Simulation summary

formula, symmetry, case, theory, remark, result
Co5Fe2Ti(100) surface, I4/mmm, d_slab = 5.8 Å, r2SCAN, doubtful, calculated bandgap 0.00 eV
Co2Ga3Mn, P4/mmm, "neutral missing cobalt atom, 24-atom supercell, elemental reference states", PBEsol, -, E_form 0.49 eV
Hf3O12Sr4Zr, P-1, -, r2SCAN50, -, calculated largest gap near EF 9.110 eV; calculated energy separation between the highest filled and lowest empty states 9.110 eV
S2SeTe2Zn5(11-20) surface, R3m, d_slab = 4.0 Å, r2SCAN, -, valence band maximum below the vacuum level 5.97 eV
MgPtSn, P-62m, -, PBEsol, -, mean atomic volume 18.9 Å³ per atom
In2Mg6Pt, P31m, "zinc dopant on a platinum site, 1/6 substitution", optB88-vdW, doubtful: it includes the strain energy of another functional's geometry, substitution energy 1.90 eV
Al2Se6Zn3, R3, "bismuth dopant on a selenium site (site 1 of 4), 1/24 substitution", HSE06, "doubtful: the run may have ended in a false, metastable or unconverged electronic or spin state", calculated largest gap near EF 1.835 eV; calculated energy separation between the highest filled and lowest empty states 0.000 eV
AgNi12Sn3, P4/mmm, -, HSE06, -, electronic density of states near the Fermi level (within about 0.4 eV) 0.318 states/eV per atom; spin polarisation of the electronic states near the Fermi level -22.67 %; highest spin moment of any atom 0.843 μ_B
CaPd12Sn3, P4/mmm, "lead dopant on a tin site (site 2 of 2), 1/6 substitution", HSE12, -, electronic density of states near the Fermi level (within about 0.4 eV) 0.221 states/eV per atom
Fr2H6Pd(110) surface, Fm-3m, d_slab = 6.4 Å, r2SCAN, -, calculated bandgap 4.01 eV
AgTiZn6, P4/mmm, "lithium dopant on a zinc site (next to 2 Ag, 2 Ti and 8 Zn), 1/24 substitution", PET-OMat-S (machine-learned potential), -, substitution energy -0.09 eV
Hf5In2(100) surface, C2/m, d_slab = 12.6 Å, HSE12s, doubtful: it includes the strain energy of another functional's geometry, specific surface energy 2.02 J/m^2
Sn2WMo2S10, Cm, "sheet, 1 layer", HSE06+D3, -, cleavage energy 0.29 J/m^2
PdNi7Ge4, Pm, "Fe substituting for Ni (site 2 of 7), 1 in 14", r2SCAN, -, "cell parameter a 5.152 Å; lattice parameter b 3.794 Å; cell parameter along the c axis 7.371 Å; doped-site bond distance d_avg, averaged over the 13 nearest neighbours 2.589 Å; relative variation of the volume per atom -0.198 %"
Al3As3InP, Pm, "neutral missing arsenic atom (site 1 of 6), 32-atom simulation cell", DD-RSH-CAM, -, calculated largest gap near EF 0.781 eV; calculated energy separation between the highest filled and lowest empty states 0.000 eV
delafossite CoO2Pd, -, -, PBEsol, -, electronic density of states near the Fermi level (within about 0.4 eV) 0.328 states/eV per atom
La3P2, R-3m, "neutral missing phosphorus atom, 35-atom simulation cell", PBEsol, -, electronic density of states near the Fermi level (within about 0.4 eV) 1.049 states/eV per atom
Ir2SSb2Te, P21, -, MS2, -, directionally averaged hole effective mass (harmonic mean) 0.321 m_e
CsF6LaRb2, C2/m, -, vdW-DF3-opt1, -, "calculated direct gap Eg,dir 5.511 eV"
AsNb2P7Ta2, P1, -, TM, doubtful: it includes the strain energy of another functional's geometry, energy relative to the composition-weighted average of TaNbAs4 and TaNbP4 in their Cm forms 7.479 meV/atom
MgN3Zr2(001) surface, Pnma, d_slab = 9.5 Å, PBEsol, -, work function Φ 2.79 eV
Mo5TaW, I4mm, -, r2SCAN, -, electronic density of states near the Fermi level (within about 0.4 eV) 0.451 states/eV per atom
AgBa2, -, "(100) film, thickness ≈ 12 Å", HSE06, -, calculated bandgap 0.00 eV
C2N2TaTi3, R-3m, "zirconium dopant on a tantalum site, 1/4 substitution", MS-PBEl, doubtful: it includes the strain energy of another functional's geometry, substitution energy -0.23 eV